Within r²SCAN, Y4PtGa3 in Pmm2 is found to have an imaginary part of the interband dielectric function at 0.5 eV of 67, an imaginary part of the interband dielectric function at 0.75 eV of 40, an imaginary part of the interband dielectric function at 1 eV of 32, an imaginary part of the interband dielectric function at 1.25 eV of 25, an imaginary part of the interband dielectric function at 1.5 eV of 19 and an imaginary part of the interband dielectric function at 2 eV of 15. monoclinic TiHfCa2As4 in P2/m, no. 10 was studied in r²SCAN, where its stiffness matrix element C44 equals 63.9 GPa, its stiffness matrix element C55 equals 63.3 GPa, its stiffness matrix element C66 equals 51.7 GPa, its stiffness matrix element C15 equals -20.9 GPa, its stiffness matrix element C25 equals 21.0 GPa and its stiffness matrix element C35 equals 0.1 GPa. cubic NbKBr6 in F-43m, no. 216 was studied in r2SCAN+rVV10, where its main component Vzz of the EFG tensor at K equals 0.00 ×10²¹ V/m², its main component Vzz of the EFG tensor at Nb equals 0.00 ×10²¹ V/m², its main component Vzz of the EFG tensor at Br equals 17.4 ×10²¹ V/m², its η of the EFG at Br equals 0.38, its Br NQCC (absolute value) equals 130 MHz and its highest nuclear quadrupole resonance frequency of bromine equals 66.3 MHz. monoclinic VTaSe3 in C2/m, no. 12 was studied in r2SCAN+rVV10, where its mdh* equals 4.2 m_e, its valence band effective density of states Nv at room temperature equals 2.2e+20 per cm³ and its separation of the two highest valence bands in the VBM spin channel equals 0.08 eV. Within r²SCAN, rhombohedral ZnNa6F12 in R-3, no. 148 is found to have a formation energy of -2.3 eV atom⁻¹. Within r²SCAN, hexagonal PtMnSi in P-6m2, no. 187 is found to have a Mn-projected spin moment magnitude from a calculation with spin-orbit coupling of 3.90 μB and a net spin moment with SOC of 3.73 μB per formula unit. Within r²SCAN, monoclinic Sn2MgNa2S6 in C2/m, no. 12 is found to have a Sn–S nearest-neighbor distance of 2.55 angstrom, a Mg–S nearest-neighbor distance of 2.60 angstrom and a Na–S nearest-neighbor distance of 2.86 angstrom. Sr3Zn3Al8 in Immm was studied in r²SCAN, where its σ_abs/V for a small spherical nanoparticle in water at λ = 400–700 nm equals 12 μm²/μm³ and its σ_abs/V for a small spherical nanoparticle in water at λ = 700–1350 nm equals 4.5 μm²/μm³. orthorhombic AlAgY2 in Pmma, no. 51 was studied in r²SCAN, where its number of electrons in occupied 4d states per Y atom equals 2.2, its centroid of the occupied Y 4d PDOS (EF = 0) equals -1.89 eV, its number of electrons in occupied 4d states per Ag atom equals 9.7, its centroid of the occupied Ag 4d PDOS (EF = 0) equals -5.17 eV, its number of electrons in occupied 3p states per Al atom equals 2.3 and its centroid of the occupied Al 3p PDOS (EF = 0) equals -1.96 eV. triclinic V3Fe3Li4Sb2O16 in P1, no. 1 was studied in r2SCAN+U, where its calculated electronic band gap equals 0.8 eV. tetragonal HgSr2Li3Sb4 in P-4m2, no. 115 was studied in r2SCAN+rVV10, where its mean Bader basin volume V_Bader of Li equals 3.7 Å^3, its mean Bader basin volume V_Bader of Sr equals 21.3 Å^3, its mean Bader basin volume V_Bader of Hg equals 29.6 Å^3 and its mean Bader basin volume V_Bader of Sb equals 42.2 Å^3. Within r²SCAN, tetragonal Mn2CsP2 in I4/mmm, no. 139 (remark: metallic, and in good metals electrons carry most of the heat) is found to have a Pugh ratio (K/G) of 1.32, a P-wave velocity VP of 3.86 km/s, a shear wave velocity of 2.37 km/s, an average acoustic velocity of 2.61 km/s, a Debye temperature of 269 K and a minimum lattice thermal conductivity of 0.57 W m⁻¹ K⁻¹. triclinic Mo4U2Na6O21 in P-1, no. 2 was studied in r²SCAN, where its Mo–O nearest-neighbor distance equals 1.72 angstrom, its U–O nearest-neighbor distance equals 1.84 angstrom and its Na–O nearest-neighbor distance equals 2.28 angstrom. trigonal Zr3ScC2Te2 in P3m1, no. 156 was studied in r²SCAN, where its Zr–C nearest-neighbor distance equals 2.36 angstrom, its Sc–C nearest-neighbor distance equals 2.39 angstrom and its Zr–Te nearest-neighbor distance equals 2.95 angstrom. Within r²SCAN, orthorhombic PdFe in Pmma, no. 51 is found to have a Fe 3d partial density of states at the Fermi level per eV per Fe atom of 0.78 and a Pd 4d partial density of states at the Fermi level per eV per Pd atom of 0.18. hexagonal Zn3Cu3Mg in P63/m, no. 176 was studied in r²SCAN, where its spectral width of the hyperbolic regime equals 0.00 eV and its average interband contribution to Im(ε) in the 800–2500 nm range equals 38.